First-principles data

| Compound | Space group | Case | Functional | Result |
|---|---|---|---|---|
| MgPt4Pd4 | I4/mmm | - | r²SCAN | DOS within ~0.2 eV of EF 1.006 states/eV per atom |
| ZrV2SnSe8 | C2 | atomically thin sheet, 2 monolayers | rVV10 | DOS within ~0.2 eV of EF 0.380 states/eV per atom; degree of spin polarisation around EF 48.48 %; largest atomic spin magnetic moment 0.866 μ_B |